First-principles data

Formula, Symmetry, Theory, Result
Al₂In₃SbTe₆, C2/m, GGA-PBEsol, density of states within about 0.4 eV of the Fermi energy 0.307 states/eV per atom
AuInZr₄, P2/m, r²SCAN, density of states within about 0.4 eV of the Fermi energy 0.868 states/eV per atom; Γ-point frequency of the computational cell's topmost phonon branch 216.3 cm^-1